Simulation summary

crystal; space group; case; method; remark; result
CaCdI4; C2/m; free-standing 2D crystal, 2 layers thick; r²SCAN+D3(BJ); doubtful; reciprocal of the direction-averaged inverse hole effective mass 0.740 m_0
Sr4Bi2O; I4mm; (100) surface, 5.0 Å film; r2SCAN meta-GGA; -; theoretical VBM–CBM gap 0.74 eV
RhAl2; P-62m; Pd(Rh) center (site 1 of 2), 16.7% Pd substitution; r2SCAN meta-GGA; -; density of states within about 0.4 eV of the Fermi energy 0.265 states/eV per atom
Pb2PdCl6; P21/c; (001) surface, 12.1 Å film; r2SCAN meta-GGA; -; ionization potential (IP) 6.63 eV
Y3Au4Ga2; C2/m; (001) surface, 7.7 Å film; DFT (PBEsol); -; density of states within about 0.2 eV of the Fermi energy 0.748 states/eV per atom
IrRh3Cu3; P63/m; -; DFT (PBEsol); without LO-TO splitting; ω_max(Γ) 247 cm⁻¹
Nb3S4; P63/m; Ir substituting for Nb, 1 in 12; r2SCAN meta-GGA; -; substitution energy E_sub 3.22 eV
Sc3AlO6; C2/m; Zr(Sc) center (5-fold site), site fraction 1/12; HSE06 hybrid DFT; -; "theoretical maximum gap around the Fermi energy 3.670 eV; theoretical ε(lowest unoccupied) − ε(highest occupied) 1.421 eV; cell spin magnetic moment 1 μB; maximum local spin moment 0.372 μB"
Rh2ZnIn5; P42/m; neutral In(Zn) center, periodic cell with 32 atoms; HSE06 hybrid DFT; -; density of states within about 0.4 eV of the Fermi energy 0.270 states/eV per atom
YCu3P2; P-3m1; Zn substituting for Cu (7-fold site), 16.7% Zn; DFT (PBEsol); -; density of states within about 0.4 eV of the Fermi energy 0.238 states/eV per atom
Ge2SeTe; Pmc21; -; r²SCAN+rVV10; -; E_f -0.09 eV atom⁻¹
BaPt2Al2; P4/nmm; (100) surface, 11.1 Å thin film; r2SCAN meta-GGA; -; electron work function 3.28 eV
Rh3Cu; I4/mmm; neutral V(Cu) center, 32-site supercell, μ_Cu at the Cu-rich limit; r²SCAN+SOC; -; formation energy E_f 1.49 eV
Ga2Al; P4/mmm; (001) surface, 18.4 Å film; GAM; -; γ_surf 0.17 J/m²
CuInGa3; P21/m; (010) surface, 7.8 Å thin film; HSE06 hybrid DFT; -; density of states within about 0.2 eV of the Fermi energy 0.312 states/eV per atom
SrLaIn; P63/mmc; -; r2SCAN meta-GGA; -; V/N 34.7 Å3/atom
MoSi2-type Au2Al; -; -; HSE12; -; density of states within about 0.4 eV of the Fermi energy 0.197 states/eV per atom
SrPtGa; P-6m2; (11-20) surface, 10.8 Å thin film; MGGAC; -; theoretical VBM–CBM gap 0.00 eV
tetragonal cerium dicarbide; I4/mmm; (110) surface, 10.5 Å thin film; DFT (PBEsol); -; γ_surf 0.83 J/m²
AuO; C2/c; neutral V(O) center, 32-site supercell, μ_O at the O-rich limit; r2SCAN meta-GGA; -; formation energy E_f 1.70 eV
Ag5Sn; C2/m; (100) surface, 9.5 Å thin film; DFT (PBEsol); -; γ_surf 0.85 J/m²
VAu3; P4/nmm; (100) surface, 7.8 Å film; DFT (PBEsol); -; γ_surf 1.45 J/m²
Ti3Co2Ru2Al; C2/m; -; r2SCAN meta-GGA; -; V/N 13.5 Å3/atom
Mg2Hg4Se5S; P1; -; r2SCAN meta-GGA; -; average electron effective mass 0.06 m_0
CsRb2Ag3As2; R-3m; -; rSCAN; -; E_f -0.42 eV atom⁻¹
Nb10Mo; C2/m; -; SG4; -; density of states within about 0.4 eV of the Fermi energy 1.313 states/eV per atom
PdPtNi2Ge2; P4mm; Cu(Pd) center, site fraction 1/4; WC; -; density of states within about 0.4 eV of the Fermi energy 0.299 states/eV per atom
CaAu4Ag2; I4/mmm; (101) surface, 8.5 Å thin film; DFT (PBEsol); -; electron work function 4.74 eV
Pd8Sn; I4/mmm; (110) surface, 5.9 Å thin film; DFT-LDA; -; theoretical VBM–CBM gap 0.00 eV
Cr3Mn3O8; C2/m; neutral V(O) center (site 2 of 3), pure-element reservoirs, 28-atom supercell; r²SCAN+rVV10; "not the ground state; doubtful: it includes the strain energy of another functional's geometry"; formation energy E_f 5.36 eV
H2MnOCl2; Pnma; (100) surface, 8.9 Å thin film; PBEsol+U; -; maximum local spin moment 4.704 μB
strontium pyrovanadate; C2/m; (110) surface, 5.9 Å thin film; HISS+SOC; -; ionization potential (IP) 7.88 eV